Calculated properties

formula & space group & system & functional & result & experimental value \\
\hline
GeNi$_2$Te & No. 59 & - & r2SCAN & Ni 3d electron count per atom (filled states) 8.9; occupied Ni 3d band centre relative to E$_F$ -2.28 eV; Ge 4s electron count per atom (filled states) 1.6; occupied Ge 4s band centre relative to E$_F$ -9.03 eV; Ge 4p electron count per atom (filled states) 2.9; occupied Ge 4p band centre relative to E$_F$ -3.78 eV & - \\
Ba$_2$Bi$_2$Ca$_2$S & No. 139 & - & HSE06 + SOC & average electron effective mass 0.21 mₑ & - \\
HfZrTiNi3PdAs4 & Pm & - & r2SCAN & orbital-resolved DOS at E$_F$ for As 4p (eV⁻¹ per As atom) 0.065 & - \\
MnNa$_2$Pa$_2$Se$_6$ & No. 12 & - & r²SCAN+rVV10 & volume per atom 27.1 Å³/atom & - \\
B$_4$MgNb & No. 191 & - & r2SCAN & average Mg Bader charge 1.68 e; average Nb Bader charge 1.45 e; average B Bader charge -0.78 e & - \\
In2SnBr6 & R3 & - & r²SCAN+rVV10 & calculated minimum vertical band gap in the presence of SOC 2.66 eV & - \\
AlNbRh & No. 194 & - & r2SCAN & ρλ product along the least favorable axis 15.2 ×10⁻¹⁶ Ω m² & - \\
Al$_9$FeLa & No. 194 & 57Fe Mössbauer resonance & r2SCAN & Fe IS vs. α-Fe 0.05 mm/s; Fe Mössbauer ΔE$_Q$ -0.32 mm/s; main component V$_{zz}$ of the EFG tensor at Fe -1.92 ×10²¹ V/m²; EFG asymmetry parameter η at the Fe site 0.00 & - \\
CaCeO$_2$Te & No. 107 & - & r2SCAN & splitting of the top two valence bands 0.00 eV & - \\
K2PbCuF8 & P-1 & - & r2SCAN & net spin moment 0.08 μB/atom & - \\
LiMnP2S6 & C2/c & - & r²SCAN+rVV10 shifted to the HSE06 gap & calculated blueshift of the absorption onset from the bandgap 0.07 eV; direct-transition absorption onset at α = 10 × 10⁴ cm⁻¹ 2.41 eV; direct-transition absorption coefficient α(589 nm) 3.8 per μm; ideal solar conversion efficiency of a 0.5 micron thick PV cell without phonon-assisted absorption 19.4 % & - \\
C$_5$H$_7$ClN$_2$NiO$_4$ & No. 33 & - & r²SCAN+rVV10 & C$_{44}$ 28.6 GPa; C$_{55}$ 10.5 GPa; C$_{66}$ 8.9 GPa & - \\
KSbSe2 & P-1 & - & r²SCAN+rVV10 & C$_{24}$ 0.3 GPa; C$_{25}$ -0.4 GPa; C$_{26}$ 0.3 GPa; C$_{34}$ -7.6 GPa; C$_{35}$ 0.8 GPa; C$_{36}$ -0.8 GPa & - \\
Ca$_2$Ga$_5$Ir$_3$ & No. 72 & - & r2SCAN & ε′(633 nm) 1.8; dielectric loss factor ε″ at 633 nm wavelength 17 & - \\
BaH$_6$Hf & No. 13 & - & r²SCAN + SOC & spin-splitting energy ΔE (VB) 0.00 meV; valence-band linear Rashba/Dresselhaus spin-splitting coefficient 0.00 eV Å; conduction-band spin splitting 0.00 meV; spin-splitting strength α in the conduction band 0.00 eV Å & - \\
BaCl$_9$Cs$_3$Ge$_2$ & No. 164 & - & r²SCAN+rVV10 & energy above hull (E$_{hull}$) 68 meV per atom; cohesive energy 3.55 eV per atom; crystal density 3.37 g/cc & - \\
Br$_2$Cl$_4$HfRb$_2$ & No. 139 & - & r²SCAN + SOC & spin-splitting energy ΔE (VB) 0.00 meV; valence-band linear Rashba/Dresselhaus spin-splitting coefficient 0.00 eV Å; conduction-band split-off energy 0.28 eV; conduction-band spin splitting 0.00 meV; spin-splitting strength α in the conduction band 0.00 eV Å & - \\
gallium fluoride & No. 62 & - & r2SCAN & r2SCAN band gap without spin-orbit coupling 6.18 eV & GaF3 (R-3c): band gap = 9.8 eV \\
C$_2$CrSc & No. 194 & - & r2SCAN & average on-site plus induced spin moment μ$_s$ per Cr 1.2 μ_B & - \\
AgMnO$_2$ & No. 63 & - & r²SCAN+U & band gap pressure coefficient -24.7 meV/GPa; calculated band gap volume deformation potential 2.74 eV; calculated hydrostatic deformation potential of the lowest direct gap (dE/d ln V) 2.93 eV; d ln μ/d ln V of the magnetic moment μ 0.21; hydrostatic bulk modulus 111 GPa & - \\
AuP3 & Pmmn & - & r2SCAN & DOS at E$_F$ with SOC 0.22 per eV per atom & - \\
Ag$_2$Cl$_6$HgK$_2$ & No. 12 & - & r²SCAN+rVV10 & Cl 3p electron count per atom (filled states) 5.6; centroid of the occupied Cl 3p PDOS (E$_{VBM}$ = 0) -2.48 eV & - \\
Ac$_2$K$_2$S$_6$U & No. 12 & - & r²SCAN+rVV10 shifted to the HSE06 gap & direct-transition absorption onset at α = 1 × 10⁴ cm⁻¹ 2.99 eV; calculated blueshift of the absorption onset from the bandgap 0.22 eV; direct-transition absorption onset at α = 10 × 10⁴ cm⁻¹ 4.46 eV; direct-transition absorption coefficient α(589 nm) 0.00 per μm; ideal solar conversion efficiency of a 0.5 micron thick PV cell without phonon-assisted absorption 3.0 % & - \\
CoGa$_5$Zr$_3$ & No. 189 & - & r2SCAN & unscreened intraband plasma energy 3.18 eV; unscreened plasma energy (minimum over polarisation directions) 2.95 eV; energy of the lowest-lying plasmon 16.24 eV; solar absorptance of an opaque sample 48 %; visible light transmittance of a 10 nm film 19 %; spectral width of the hyperbolic regime 0.00 eV & - \\
CuGe$_5$O$_{14}$Pb$_3$ & No. 15 & - & r²SCAN+U & calculated minimum direct band gap 2.61 eV; calculated E$_g$^SOC 2.34 eV & - \\
Gd$_5$O$_{24}$Y$_{11}$ & No. 1 & - & r2SCAN & Gd 5d electron count per atom (filled states) 1.2; centroid of the occupied Gd 5d PDOS (E$_{VBM}$ = 0) -2.05 eV; Gd 4f electron count per atom (filled states) 7.1; centroid of the occupied Gd 4f PDOS (E$_{VBM}$ = 0) -1.79 eV; Y 4d electron count per atom (filled states) 1.2; centroid of the occupied Y 4d PDOS (E$_{VBM}$ = 0) -2.04 eV & - \\
Bi$_2$Se$_6$Ta$_3$ & No. 193 & - & r²SCAN+rVV10 & R at λ = 450 nm 36 %; R at λ = 550 nm 36 %; R at λ = 633 nm 36 %; R at λ = 650 nm 37 % & - \\
α-ruthenium(III) iodide & No. 148 & - & HSE06 & calculated minimum direct band gap 0.98 eV & - \\
BiK$_2$Rb & No. 187 & - & r²SCAN+rVV10 shifted to the HSE06 gap & refractive index at 589 nm (E ⊥ c) 2.75; index of refraction for c-polarized light (589 nm) 2.23 & - \\
C14H21BrO3 & P21 & - & r²SCAN+rVV10 & volume per atom 7.9 Å³/atom & - \\
CoO$_3$Zn & No. 15 & - & r²SCAN+U & bulk modulus 176 GPa & - \\
Mo$_5$PtV$_6$ & No. 71 & - & r2SCAN & C$_{44}$ 75.1 GPa; C$_{55}$ 146 GPa; C$_{66}$ 81.9 GPa & - \\